Calculations on gaseous NbF5(OMe2) (name: (dimethyl ether)pentafluoroniobium) with binary-encounter-Bethe (BEB) theory on G0W0 levels//ωB97X-D3(BJ) (remark: not checked against measurements) yield a total electron impact ionisation cross-section at 15 eV of 0.290 Å², a total electron impact ionisation cross-section at 20 eV of 3.07 Å², a total electron impact ionisation cross-section at 30 eV of 8.42 Å², a total electron impact ionisation cross-section at 50 eV of 14.0 Å², a total electron impact ionisation cross-section at 70 eV of 16.2 Å² and a total electron impact ionisation cross-section at 100 eV of 17.0 Å². With HSE06 on r2SCAN geometries, we obtain for a Ga atom (bonded to 4 O; 3.82 Å from the defect) at an O vacancy holding one H (charge +1; as H on metal; the missing O was bonded to 2 Ga and 1 Zn; nearest metals Ga at 1.8 Å, Zn at 2.1 Å, Ga at 2.8 Å, Zn at 2.9 Å and Ga at 3.2 Å) in a-Ga-Zn-O (cation ratio Ga:Zn = 1:1) (remark: such values missed their lab check; a learned potential made the glass) a ⁷¹Ga quadrupole coupling constant (C_Q) of -13.6 MHz. With transition-state theory on r2SCAN+rVV10, we obtain for Mn single adatom on wurtzite-structure ZnO (101̄0), no adsorbates (remark: this method missed its lab check on barriers; the search for paths was incomplete; the adatom is metastable, as it's lower once it enters or rearranges the surface) a single-path hopping rate in the most favourable direction at 25 °C of 1.8e+10 s⁻¹, a single-path hopping rate in the most favourable direction at 100 °C of 5.4e+10 s⁻¹ and a single-path hopping rate in the most favourable direction at 250 °C of 1.9e+11 s⁻¹. Calculations on an O atom (bonded to 2 In and 2 Ga; 2.77 Å from the defect) at interstitial H (charge -1; as H on metal; nearest metals Ga at 1.6 Å, Ga at 2.1 Å, In at 2.9 Å, Ga at 3.0 Å and Ga at 3.0 Å) in a-In-Ga-O (cation ratio In:Ga = 1:5) with DFT (r2SCAN) (remark: such values missed their lab check; a learned potential made the glass; usually not the lowest form at this charge) yield a nuclear quadrupole coupling constant C_Q of ¹⁷O of -2.06 MHz and an EFG asymmetry parameter η of 0.36. Calculations on gaseous InHI2 (name: hydridodiiodoindium) with binary-encounter-Bethe (BEB) theory on G0W0 levels//ωB97X-D3(BJ) (remark: not checked against measurements) yield a Maxwellian-averaged ionization rate coefficient at an electron temperature of 2 eV of 8.4e-16 m³/s, a Maxwellian-averaged ionization rate coefficient at an electron temperature of 3 eV of 6e-15 m³/s, a Maxwellian-averaged ionization rate coefficient at an electron temperature of 5 eV of 3.3e-14 m³/s and a Maxwellian-averaged ionization rate coefficient at an electron temperature of 10 eV of 1.4e-13 m³/s. Calculations on an Al monovacancy complexed with a Zn atom occupying an Al lattice site (VAl–ZnAl) in wurtzite AlN (space group #186) (charge 0, spin 1, about Cs symmetry, nucleus: Al with 4 N at 1.84 to 1.89 Å, 1.89 Å from the atom with the most spin, mean of 2 alike) with r2SCAN on HSE06 geometries (remark: the ground state is unsure; may be spin-contaminated; the isotropic part lacks core polarization) yield an isotropic ²⁷Al HFCC of -14.6 MHz and a ²⁷Al dipolar hyperfine coupling b (A_∥ = a_iso + 2b) of 0.49 MHz. With rev-vdW-DF2, we obtain for the reaction Ni(tmeda)Cl2* → Ni(tmeda)Cl* + Cl* on Ni/Si-terminated NiSi(111) precovered with 5.2 Cl per nm² (1.54 nm² cell, tmeda: tetramethylethylenediamine) (remark: this method missed its lab check on clean surfaces' barriers; the layer rearranges into a higher form than its reference, and a lower one may exist; the search may have missed a lower arrangement of the layer; any barrier to entering the layer is left out) an E_a,app (from the gas-phase reactant) of -1.14 eV. With PBEsol ΔSCF on r2SCAN geometries, we obtain for Y on Sn's site next to a vacancy of Sn in α-SnO (space group P4/nmm) (charge -1, atom: Sn with 3 O at 2.11 to 2.18 Å, 2.2 Å from the defect) (remark: such values missed their lab check, which had only other elements) a Sn 3d core-level shift relative to the perfect crystal of -0.27 eV. With DFT-PBEsol, we obtain for perovskite PbTiO3 ((111) film at -2% biaxial strain, space group P1, pseudocubic axes a ≤ b ≤ c) (remark: not checked against measurements; functionals give different space groups; the cell is polar, so this may be a frozen ferroelectric's response) an ionic polarization P_ion (nominal charges) of 44.6 μC/cm². With r2SCAN+rVV10//rev-vdW-DF2, we obtain for the reaction NbCl₅* + H* → NbCl₄* + HCl* on Si-terminated NbSi₂(101̄2) precovered with 9.8 H per nm² (1.53 nm² cell) (remark: the same calculation in rev-vdW-DF2 missed its lab check on clean surfaces' barriers; the surface itself rearranges; the layer rearranges into a higher form than its reference, and a lower one may exist) a transition-state energy relative to the separately adsorbed reactants of 1.78 eV and a transition-state destabilisation relative to the clean surface, both energies referenced to the gas (positive = less stable) of 1.00 eV. With optB88-vdW//rev-vdW-DF2, we obtain for the reaction Cu(hfac)(vtms)(g) + 2 Al(CH3)3(g) + 2 H2(g) → CuAl(s) + Al(hfac)(CH3)2(g) + vtms(g) + 4 CH4(g) (hfac: hexafluoroacetylacetonate, vtms: vinyltrimethylsilane, SiC5H12) (remark: this method missed its lab check, putting depositions too far uphill) an electronic contribution to the reaction energy of -4.90 eV, a free energy change of the reaction at 200 °C, 1 bar of each gas of -4.85 eV, a free energy change of the reaction at 300 °C, 1 bar of each gas of -4.91 eV and a free energy change of the reaction at 400 °C, 1 bar of each gas of -4.96 eV. Calculations on the reaction Al(C2H5)2(dmap)* → Al(C2H5)(dmap)* + C2H5* on Al-terminated Ni2Al3(10-11) (dmap: 1-dimethylamino-2-propoxide) with harmonic transition-state theory on r2SCAN+rVV10//rev-vdW-DF2 (remark: the same calculation in rev-vdW-DF2 missed its lab check on barriers; no saddle was found on the path) yield a log10(k_f/s⁻¹) at 200 °C of 8.6, a log10(k_f/s⁻¹) at 300 °C of 9.5, a log10(k_f/s⁻¹) at 400 °C of 10.0, a log10 of the site-normalized backward rate constant in s⁻¹ at unit coverages, 300 °C of 3.7 and a log10 of the reaction probability per incident gas molecule at 300 °C of 0.0. Calculations on an O atom (bonded to H and C, and to Al of the surface; donating an H bond to O) of intact adsorbed EtOH on bare alpha-Al₂O₃ (11̄02) (coverage 0.82 per nm²) with HSE06 ΔSCF on r2SCAN+rVV10 geometries (remark: not checked against measurements) yield an O 1s chemical shift relative to O bonded to H and C in ethanol vapour of -0.16 eV. With optB88-vdW//rev-vdW-DF2, we obtain for SiHCl2 adsorbed on Si-terminated PtSi(011) (axes b < a < c) precovered with 17.7 Pt per nm² (1.58 nm² cell) (remark: the same calculation in rev-vdW-DF2 missed its lab check on clean surfaces; an adsorbed state may be short-lived) a ΔE_f (vs. HCl(g), SiH₄(g), H₂(g)) of -3.17 eV and an adsorption energy difference from the bare surface (positive if weaker) of -0.45 eV. With PBEsol on r2SCAN geometries, we obtain for one impact of a neutral 25 eV Kr atom on Si(100)-(2×1) surface with all dimers doubly occupied by F (one per dimer atom) (incident along the normal, on a line that passes 1.31 Å from Si 2.5 Å below the top and 0.63 Å from Si 3.9 Å below the top, slab at 0 K) (remark: not checked against measurements; one trajectory, not a mean) a net energy change after the Kr impact: relaxed slab with the Kr plus whatever left it at rest, minus pristine slab plus free Kr of 5.56 eV. Calculations on interstitial C complexed with interstitial C (Cᵢ–Cᵢ) in C (space group #227) (charge 0, C1 symmetry, local vibrational mode: the 3rd highest of 5 found about its light atoms, mostly of atoms other than the defect's C and C) with PBEsol at r2SCAN's lattice (remark: the defect has a further local mode, which wasn't calculated) yield a harmonic frequency of 1711 1/cm. With r2SCAN+rVV10, we obtain for the band of the wag of NH2 bonded to Hf and Si (the 4th highest in wavenumber of 4 such; one mode per cell) at the reacting site after the step N-H* + HfBr4 → N-HfBr3* + HBr on (0001) surface of β-Si₃N₄ bearing 6.0 NH₂ and 6.0 NH per square nanometer (1.5 nm² cell) (remark: such values missed their lab check in r2SCAN+rVV10; the product may have lower forms; less sure, as it couples to atoms that were held) a harmonic vibrational frequency of 767 1/cm. Calculations on gaseous Mo(HCOO)Br3 with ωB97M-V//ωB97X-D3(BJ) yield a lowest-energy spin multiplicity of 3. Calculations on the bond-breaking step IrF₆* → IrF₅* + fluorine adatom on iridium (211) with a preadsorbed NH density of 7.3 nm⁻² (1.09 nm² cell) with harmonic transition-state theory on optB88-vdW//rev-vdW-DF2 (remark: the same calculation in rev-vdW-DF2 missed its lab check on clean surfaces' barriers; the layer rearranges into a higher form than its reference, and a lower one may exist; may be too fast, as any rise to the separated fragments isn't counted) yield a log10 of the reactive sticking probability at 300 °C, assuming no blocking by the layer of 0.0. Calculations on tetragonal (P42/nmc) HfO2 with Sr on 3.12% of the cation sites and Ta on 6.25% of the cation sites (stress-free, one quasi-random Hf29Ta2SrO64 cell) with r2SCAN+rVV10 (remark: the tetragonal cell is distorted, and is tetragonal only on average) yield a cell volume divided by the number of cation sites of 33.26 Å^3. With RPBE//rev-vdW-DF2, we obtain for the reaction IrF6* → IrF5* + F* on Si-terminated IrSi(011) (axes b < a < c) precovered with 7.6 Cl per nm² (1.57 nm² cell) (remark: the barrier may be too high, as the path starts above the reactants' lowest state; the layer rearranges into a higher form than its reference, and a lower one may exist; the saddle is mainly another motion than the bond's breaking; the clean surface's value is doubtful) a transition-state destabilisation relative to the clean surface, both energies referenced to the gas (positive = less stable) of 3.11 eV. Calculations on a Ca atom occupying a La lattice site (CaLa) in rhombohedral LaAlO₃ (in its lowest form at each charge) with DD-r2SCAN (remark: rough, as the host's stress is far from linear; the supercell may bias an open shell's anisotropy; not checked against measurements) yield a lowest eigenvalue of the elastic dipole tensor in charge state +1, with the Fermi level at the VBM (positive for lattice expansion) of -10.6 eV, an intermediate principal value of the force dipole tensor (elastic dipole, positive for dilation of the crystal) in the +1 charge state, E_F at the valence band top of 2.6 eV and a largest elastic dipole eigenvalue at charge +1, Fermi energy at the valence-band maximum (positive if the lattice expands) of 3.9 eV. Calculations on Rh(CH₂CHCH₂)(CO)₂* on Rh(100) with rev-vdW-DF2 (remark: this method missed its lab check on binding energies) yield a ΔG_ads (harmonic approximation, 200 °C, 10 Pa) of -2.32 eV, a ΔG_ads (harmonic approximation, 300 °C, 10 Pa) of -2.01 eV and a ΔG_ads (harmonic approximation, 400 °C, 10 Pa) of -1.71 eV. Calculations on a Ga atom (bonded to 4 O; 3.09 Å from the defect) at an O vacancy holding one H (charge +1; as H on metal; the missing O was bonded to 1 In, 1 Ga and 1 Zn; nearest metals Zn at 2.0 Å, Ga at 2.0 Å, In at 2.9 Å, Ga at 3.1 Å and Ga at 3.2 Å) in amorphous In-Ga-Zn-O (In:Ga:Zn = 1:2:1) with HSE06 on r2SCAN geometries (remark: such values missed their lab check; a learned potential made the glass) yield a ⁷¹Ga quadrupole coupling constant (C_Q) of 20.3 MHz.